With r2SCAN+rVV10, we obtain for GaSeBr in Pmn21 an exfoliation energy of 14.7 meV/Å², an exfoliation energy of 52 meV/atom, a layer ionisation energy of 7.04 eV, a layer electron affinity of 4.16 eV and a layer thickness between outermost nuclei of 5.72 Å.
With r2SCAN+rVV10, we obtain for Bi1 In1 S1 in C2/m an exfoliation energy of 20.7 meV/Å², an exfoliation energy of 110 meV/atom and a layer ionisation energy of 4.92 eV.
Calculations on Se1 Te1 Ti1 in C2/m with r2SCAN+rVV10 yield an exfoliation energy of 21.9 meV/Å², an exfoliation energy of 85 meV/atom, a layer states at Fermi level of 0.30 per eV per atom, a layer band overlap of 0.45 eV and a layer work function of 5.13 eV.
With r2SCAN+rVV10, we obtain for Br2 Ho1 S2 Sm1 in Pmm2 (remark: 4f levels left out) an exfoliation energy of 13.3 meV/Å², an exfoliation energy of 49 meV/atom, a layer step in vacuum level of 0.03 eV, a layer thickness between outermost nuclei of 6.28 Å and a layer spacing in the crystal of 8.01 Å.
Calculations on Cl1 H2 O2 Yb1 in P21/m with r2SCAN+rVV10 yield an exfoliation energy of 50.0 meV/Å², an exfoliation energy of 90 meV/atom, a layer ionisation energy of 7.54 eV and a layer electron affinity of 6.84 eV.
With r2SCAN+rVV10, we obtain for Ra(AsF6)2 in P1 an exfoliation energy of 9.0 meV/Å², an exfoliation energy of 14 meV/atom, a layer ionisation energy of 11.26 eV and a layer electron affinity of 4.67 eV.
With r2SCAN+rVV10, we obtain for I2 Pu2 Te1 in R-3m an exfoliation energy of 14.2 meV/Å², an exfoliation energy of 47 meV/atom, a layer states at Fermi level of 0.44 per eV per atom, a layer work function of 3.95 eV and a layer net moment of 11.94 μB per formula unit.
With r2SCAN+rVV10, we obtain for Nb2PdSe2S4 in C2/m an exfoliation energy of 22.1 meV/Å², an exfoliation energy of 75 meV/atom, a layer states at Fermi level of 0.17 per eV per atom, a layer band overlap of 0.26 eV and a layer work function of 5.56 eV.
With r2SCAN+rVV10, we obtain for Fe2Ga2S5 in P63/mmc an exfoliation energy of 16.9 meV/Å², an exfoliation energy of 22 meV/atom, a layer states at Fermi level of 0.55 per eV per atom, a layer work function of 4.15 eV and a layer thickness between outermost nuclei of 11.62 Å.
Calculations on TiSnS2 in P3m1 with r2SCAN+rVV10 yield an exfoliation energy of 50.6 meV/Å², an exfoliation energy of 125 meV/atom, an exfoliation energy from a better stacking of 57.9 meV/Å², a layer states at Fermi level of 0.64 per eV per atom and a layer step in vacuum level of 2.18 eV.
With r2SCAN+rVV10, we obtain for NbSbSe4 in C2/m an exfoliation energy of 19.4 meV/Å², an exfoliation energy of 82 meV/atom, an exfoliation energy from a better stacking of 19.7 meV/Å², a layer states at Fermi level of 0.23 per eV per atom and a layer band overlap of 0.35 eV.
With r2SCAN+rVV10, we obtain for Co2 Se1 Te3 in C2/m an exfoliation energy of 34.6 meV/Å², an exfoliation energy of 135 meV/atom, an exfoliation energy without relaxing the layer of 44.5 meV/Å², a layer states at Fermi level of 0.47 per eV per atom and a layer work function of 5.14 eV.
With r2SCAN+rVV10, we obtain for molybdenum sulfide selenide in R3m an exfoliation energy of 23.8 meV/Å², an exfoliation energy of 72 meV/atom, an exfoliation energy from a better stacking of 24.1 meV/Å² and a layer step in vacuum level of 0.74 eV.
With r2SCAN+rVV10, we obtain for Nb5 S20 V3 in Cm an exfoliation energy of 23.8 meV/Å², an exfoliation energy of 57 meV/atom, a layer step in vacuum level of 0.10 eV and a layer thickness between outermost nuclei of 7.27 Å.
With r2SCAN+rVV10, we obtain for Ag1 Br6 O2 Os2 in Cm an exfoliation energy of 17.7 meV/Å², an exfoliation energy of 65 meV/atom, a layer states at Fermi level of 0.60 per eV per atom, a layer work function of 6.09 eV and a layer thickness between outermost nuclei of 3.53 Å.
Calculations on S1 Se1 Sn1 in P3m1 with r2SCAN+rVV10 yield an exfoliation energy of 16.8 meV/Å², an exfoliation energy of 68 meV/atom and a layer step in vacuum level of 0.30 eV.
Calculations on Ba1 Pt1 Sr2 in Cmcm with r2SCAN+rVV10 yield an exfoliation energy of 47.9 meV/Å², an exfoliation energy of 262 meV/atom, a layer states at Fermi level of 1.02 per eV per atom, a layer work function of 2.63 eV and a layer thickness between outermost nuclei of 4.83 Å.
Calculations on Se1 Si1 Ta1 in P4/nmm with r2SCAN+rVV10 yield an exfoliation energy of 27.0 meV/Å², an exfoliation energy of 52 meV/atom, a layer states at Fermi level of 0.36 per eV per atom, a layer work function of 4.46 eV and a layer thickness between outermost nuclei of 6.48 Å.
With r2SCAN+rVV10, we obtain for rhodium ditelluride in P-3m1 an exfoliation energy of 44.4 meV/Å², an exfoliation energy of 197 meV/atom, a layer states at Fermi level of 0.55 per eV per atom, a layer work function of 5.21 eV and a layer thickness between outermost nuclei of 3.07 Å.
With r2SCAN+rVV10, we obtain for H7 Ir1 Na2 in C2/c an exfoliation energy of 9.5 meV/Å², an exfoliation energy of 22 meV/atom, an exfoliation energy without relaxing the layer of 11.5 meV/Å² and an exfoliation energy from a better stacking of 31.7 meV/Å².
Calculations on C4 F9 O3 Rb1 S1 in P21/c with r2SCAN+rVV10 yield an exfoliation energy of 10.9 meV/Å², an exfoliation energy of 9 meV/atom, a layer ionisation energy of 7.46 eV and a layer electron affinity of 1.14 eV.
With r2SCAN+rVV10, we obtain for Fe1 Y1 in R-3m an exfoliation energy of 82.8 meV/Å², an exfoliation energy of 287 meV/atom, a layer states at Fermi level of 0.78 per eV per atom, a layer work function of 3.24 eV and a layer net moment of 1.84 μB per formula unit.
Calculations on Br2 Cl6 Os1 in P21/c with r2SCAN+rVV10 yield an exfoliation energy of 10.2 meV/Å², an exfoliation energy of 48 meV/atom, an exfoliation energy from a better stacking of 12.3 meV/Å² and a layer ionisation energy of 6.72 eV.
With r2SCAN+rVV10, we obtain for Fe1 Nb1 Te2 in P21/c an exfoliation energy of 22.8 meV/Å², an exfoliation energy of 74 meV/atom, a layer states at Fermi level of 0.24 per eV per atom, a layer band overlap of 0.15 eV and a layer work function of 4.48 eV.
Calculations on vanadium oxyphosphate in C2/m with r2SCAN+rVV10 yield an exfoliation energy of 21.9 meV/Å², an exfoliation energy of 60 meV/atom, an exfoliation energy without relaxing the layer of 28.1 meV/Å² and a layer ionisation energy of 8.05 eV.
With r2SCAN+rVV10, we obtain for P1 Sc1 Te1 in Pmmn an exfoliation energy of 23.8 meV/Å², an exfoliation energy of 52 meV/atom, a layer states at Fermi level of 0.33 per eV per atom, a layer work function of 5.42 eV and a layer thickness between outermost nuclei of 7.05 Å.
With r2SCAN+rVV10, we obtain for Bi(HSeO3)(SeO3) in Cmc21 an exfoliation energy of 9.8 meV/Å², an exfoliation energy of 19 meV/atom and an exfoliation energy from a better stacking of 11.4 meV/Å².
Calculations on At1 In1 O1 in Pmmn with r2SCAN+rVV10 yield an exfoliation energy of 18.2 meV/Å², an exfoliation energy of 48 meV/atom and a layer ionisation energy of 5.22 eV.
With r2SCAN+rVV10, we obtain for Br2 Cl2 U1 in C2/m an exfoliation energy of 10.8 meV/Å², an exfoliation energy of 49 meV/atom and a layer ionisation energy of 6.46 eV.
Calculations on cobalt(II) hydroxide in C2/m with r2SCAN+U+rVV10 yield an exfoliation energy of 40.6 meV/Å², an exfoliation energy of 71 meV/atom, a layer ionisation energy of 3.25 eV, a layer electron affinity of 1.04 eV and a layer net moment of 3 μB per formula unit.
With r2SCAN+rVV10, we obtain for Co2 Ni1 Se6 in C2/m an exfoliation energy of 26.5 meV/Å², an exfoliation energy of 96 meV/atom, an exfoliation energy without relaxing the layer of 40.9 meV/Å², an exfoliation energy from a better stacking of 33.5 meV/Å² and a layer states at Fermi level of 0.44 per eV per atom.
Calculations on Se6 U1 Zr2 in P-31m with r2SCAN+rVV10 yield an exfoliation energy of 17.8 meV/Å², an exfoliation energy of 79 meV/atom and a layer ionisation energy of 5.43 eV.